Computed values

C2InNb4P (11-20) (P-6m2, No. 187) (4.8 Å film) was studied in PBEsol, where its surface energy per unit area equals 2.54 J m-2.
double perovskite CoFeLa2O6 (11-20) (R-3, No. 148) (10.9 Å film) was studied in PBEsol, where its surface energy per unit area equals 1.15 J m-2.
Within mBEEF, As2CuLu (100) (P4/nmm, No. 129) (7.6 Å film) (remark: doubtful: it includes the strain energy of another functional's geometry) is found to have a surface energy per unit area of 1.12 J m-2.
Within optB88-vdW, Ag2Ba (11-20) (P6/mmm, No. 191) (14.4 Å film) (remark: doubtful: it includes the strain energy of another functional's geometry) is found to have a surface energy per unit area of 0.72 J m-2.
Within sX-LDA, the (11-20) surface of CdCN2 (R-3m) (5.3 Å film) (remark: doubtful: it includes the strain energy of another functional's geometry) is found to have a surface energy per unit area of 0.68 J m-2.
Ga2O7Si2 (010) (P21/c, No. 14) (14.1 Å film) was studied in HSE06, where its surface energy per unit area equals 1.13 J m-2.
A (100)-oriented surface of dititanium carbide (Ti2C) (Pnma, No. 62) (5.0 Å film) was studied in LDA (remark: doubtful: it includes the strain energy of another functional's geometry), where its surface energy per unit area equals 2.96 J m-2.
Within r²SCAN, Au2ErIn (110) (Fm-3m, No. 225) (4.9 Å film) is found to have a surface energy per unit area of 0.93 J m-2.
The (10-10) surface of Sc2RuAl3 (P63/mmc) (13.7 Å film) was studied in HSE06 (remark: doubtful: it includes the strain energy of another functional's geometry), where its surface energy per unit area equals 1.51 J m-2.
Within MACE-MPA-0 (machine-learned potential), FeLaP2Ru (100) (I-4m2, No. 119) (3.9 Å film) is found to have a surface energy per unit area of 1.44 J m-2.
Within LDA, the (001) surface of NpN (Fm-3m) (14.4 Å film) is found to have a surface energy per unit area of 1.86 J m-2.
Within HSEsol, GeN2Sr6 (010) (C2/m, No. 12) (7.9 Å film) (remark: doubtful: it includes the strain energy of another functional's geometry) is found to have a surface energy per unit area of 0.47 J m-2.